Calculated properties

* Cd2Ge2AsP3 [C2], Cu_Cd: the study of a defect (r²SCAN, against HSE06's band edges) defect formation energy for a midgap Fermi level, minimized over the allowed atomic chemical potentials 0.35 eV, ΔHf of the defect at EF = E_VBM + Eg/2 on its energetically preferred site, in its most favorable growth limit 0.35 eV
* Sc2O3 [R-3c], Sr_Sc: the study of a defect (r²SCAN, against HSE06's band edges, with one trapped carrier's self-interaction removed) defect formation energy for a midgap Fermi level, minimized over the allowed atomic chemical potentials 0.94 eV
* AgBS2 [I-42d], As on S's site: the study of a defect (r²SCAN, against HSE06's band edges) defect formation energy for a midgap Fermi level, minimized over the allowed atomic chemical potentials 1.29 eV
* zinc-blende InP [F-43m], Mn on In's site: the study of a defect (r²SCAN, against HSE06's band edges) defect formation energy for a midgap Fermi level, minimized over the allowed atomic chemical potentials 0.77 eV
* Cd2SnSiP4 [I-4], Fe_Si: the study of a defect (r²SCAN, against HSE06's band edges) defect formation energy for a midgap Fermi level, minimized over the allowed atomic chemical potentials 1.60 eV, ΔHf of the defect at EF = E_VBM + Eg/2 on its energetically preferred site, in its most favorable growth limit 1.60 eV
* InAsS4 [I-4], Mo_In: the study of a defect (r²SCAN+rVV10, against HSE06's band edges) defect formation energy for a midgap Fermi level, minimized over the allowed atomic chemical potentials 2.13 eV
* Mg4Se3S [R3m], Sb_Se: the study of a defect (r²SCAN+rVV10, against HSE06's band edges) defect formation energy for a midgap Fermi level, minimized over the allowed atomic chemical potentials 1.63 eV
* Sr4Bi2O [I4mm], Rb_Sr: the study of a defect (r²SCAN+rVV10, against HSE06's band edges) defect formation energy for a midgap Fermi level, minimized over the allowed atomic chemical potentials 0.04 eV
* Cu4Sn7S16 [R3m], Al_i: the study of a defect (r²SCAN, against HSE06's band edges) defect formation energy for a midgap Fermi level, minimized over the allowed atomic chemical potentials 1.05 eV, ΔEf of the interstitial (EF at mid-gap, μ of the pure element) -1.54 eV
* InAlP2 [P-4m2], Be_In: the study of a defect (r²SCAN, against HSE06's band edges) defect formation energy for a midgap Fermi level, minimized over the allowed atomic chemical potentials 0.25 eV
* InAl3P4 [P-43m], Na_Al: the study of a defect (r²SCAN, against HSE06's band edges, with one trapped carrier's self-interaction removed) defect formation energy for a midgap Fermi level, minimized over the allowed atomic chemical potentials 2.52 eV
* Sb8Se9S3 [P-1], Na_i: the study of a defect (r²SCAN+rVV10, against HSE06's band edges) defect formation energy for a midgap Fermi level, minimized over the allowed atomic chemical potentials 0.84 eV, ΔEf of the interstitial (EF at mid-gap, μ of the pure element) -1.35 eV
* sinoite (Si2ON2), Ag_i: the study of a defect (r²SCAN, against HSE06's band edges) defect formation energy for a midgap Fermi level, minimized over the allowed atomic chemical potentials 2.56 eV, Ag_i formation energy (EF at midgap, elemental Ag reference) 2.56 eV
* ZnSnAsP [I212121], H_i: the study of a defect (r²SCAN, against HSE06's band edges) defect formation energy for a midgap Fermi level, minimized over the allowed atomic chemical potentials 1.41 eV
* MgHg4Te5 [I-4], Na_Hg: the study of a defect (r²SCAN, against HSE06's band edges) defect formation energy for a midgap Fermi level, minimized over the allowed atomic chemical potentials 0.70 eV
* CuAu-ordered InGaSb2, Mn_i: the study of a defect (r²SCAN+rVV10, against HSE06's band edges) defect formation energy for a midgap Fermi level, minimized over the allowed atomic chemical potentials 1.59 eV, ΔEf of the interstitial (EF at mid-gap, μ of the pure element) 1.30 eV
* Ag2CdSnSe2S2 [C2], Ga_Sn: the study of a defect (r²SCAN+rVV10, against HSE06's band edges) defect formation energy for a midgap Fermi level, minimized over the allowed atomic chemical potentials 0.51 eV
* Zn2TaN3 [Cmc21], Cl_i: the study of a defect (r²SCAN, against HSE06's band edges) defect formation energy for a midgap Fermi level, minimized over the allowed atomic chemical potentials 5.58 eV, ΔEf of the interstitial (EF at mid-gap, μ of the pure element) 3.51 eV
* AgIn3Sb2Te2 [P-4m2], Cl_i: the study of a defect (r²SCAN+rVV10, against HSE06's band edges) defect formation energy for a midgap Fermi level, minimized over the allowed atomic chemical potentials 1.84 eV, ΔEf of the interstitial (EF at mid-gap, μ of the pure element) 0.03 eV
* BaTm2O4 [Cmcm], Zn_Tm: the study of a defect (r²SCAN, against HSE06's band edges, with one trapped carrier's self-interaction removed) defect formation energy for a midgap Fermi level, minimized over the allowed atomic chemical potentials 0.56 eV, ΔHf of the defect at EF = E_VBM + Eg/2 on its energetically preferred site, in its most favorable growth limit 0.56 eV
* RuC4O4 [Ibam], N on O's site: the study of a defect (r²SCAN+rVV10, against HSE06's band edges, with one trapped carrier's self-interaction removed) defect formation energy for a midgap Fermi level, minimized over the allowed atomic chemical potentials 1.25 eV
* Mg2TeSe [R3m], interstitial O: the study of a defect (r²SCAN+rVV10, against HSE06's band edges, with one trapped carrier's self-interaction removed) defect formation energy for a midgap Fermi level, minimized over the allowed atomic chemical potentials 1.82 eV, ΔEf of the interstitial (EF at mid-gap, μ of the pure element) -2.26 eV
* La3ScO6 [R-3], Cd_i: the study of a defect (r²SCAN, against HSE06's band edges) defect formation energy for a midgap Fermi level, minimized over the allowed atomic chemical potentials 2.40 eV, ΔEf of the interstitial (EF at mid-gap, μ of the pure element) 2.40 eV
* In3GaO6 [R-3], Li_i: the study of a defect (r²SCAN, against HSE06's band edges) defect formation energy for a midgap Fermi level, minimized over the allowed atomic chemical potentials 0.14 eV, ΔEf of the interstitial (EF at mid-gap, μ of the pure element) -2.30 eV
* ZnAlAsSe [R3m], Ni on Al's site: the study of a defect (r²SCAN, against HSE06's band edges) defect formation energy for a midgap Fermi level, minimized over the allowed atomic chemical potentials 1.61 eV
* Fe3Al2Si3 [P-1], C_i: the study of a defect (r²SCAN, against HSE06's band edges) defect formation energy for a midgap Fermi level, minimized over the allowed atomic chemical potentials 3.49 eV, ΔEf of the interstitial (EF at mid-gap, μ of the pure element) 3.22 eV
* In6MoO12 [R-3], Cr_In: the study of a defect (r²SCAN, against HSE06's band edges) defect formation energy for a midgap Fermi level, minimized over the allowed atomic chemical potentials -0.06 eV
* ZrRhSb [F-43m], H_i: the study of a defect (r²SCAN+rVV10, against HSE06's band edges) defect formation energy for a midgap Fermi level, minimized over the allowed atomic chemical potentials 1.68 eV
* Sc2GeSe4 [Fd-3m], P_Se: the study of a defect (r²SCAN+rVV10, against HSE06's band edges) defect formation energy for a midgap Fermi level, minimized over the allowed atomic chemical potentials 0.66 eV
* GeSiO4 [P3121], Al_Si: the study of a defect (r²SCAN, against HSE06's band edges, with one trapped carrier's self-interaction removed) defect formation energy for a midgap Fermi level, minimized over the allowed atomic chemical potentials 0.99 eV
* wurtzite-stannite Cu2CdSiS4, Zn_i: the study of a defect (r²SCAN, against HSE06's band edges) defect formation energy for a midgap Fermi level, minimized over the allowed atomic chemical potentials 2.62 eV, ΔEf of the interstitial (EF at mid-gap, μ of the pure element) 1.72 eV
* MgZn3Se4 [I-42m], Cu_Mg: the study of a defect (r²SCAN, against HSE06's band edges, with one trapped carrier's self-interaction removed) defect formation energy for a midgap Fermi level, minimized over the allowed atomic chemical potentials 0.22 eV